{"compound": "RuScP", "space_group": "P-62m", "method": "DFT (r2SCAN)", "enthalpy of formation [eV/atom]": -1.3}
{"compound": "Rb3GeTe3", "space_group": "C2/c", "system": "(111) surface", "method": "r2SCAN+rVV10", "surface formation energy [J/m^2]": 0.3}
{"compound": "MoVC", "space_group": "P3m1", "system": "temperature: 1600", "method": "PET-MAD, by classical dynamics", "mean linear thermal expansion coefficient from 300 to 1600 K by molecular dynamics with a universal interatomic potential [×10⁻⁶ K⁻¹]": 7.6}
{"compound": "orthorhombic Ta2ZnO6", "method": "hybrid DFT (HSE06)", "theoretical bandgap [eV]": 5.6, "expt.": "band gap 4.36 eV"}
{"compound": "CrGaTe3", "space_group": "R-3", "method": "r2SCAN+rVV10", "mean atomic volume [A^3/atom]": 29}
{"compound": "BiTeSe4(10-2) surface", "space_group": "P2/m", "method": "r2SCAN+D3", "remark": "perhaps lowered by a distortion", "surface formation energy [J/m^2]": 0.2}
{"compound": "MnNiSiO4", "space_group": "Pnma", "method": "hybrid DFT (HSE06)", "theoretical bandgap [eV]": 4.2}
{"compound": "Pt3YGe(101) surface", "space_group": "P4mm", "method": "r2SCAN+rVV10", "surface formation energy [J/m^2]": 1.7}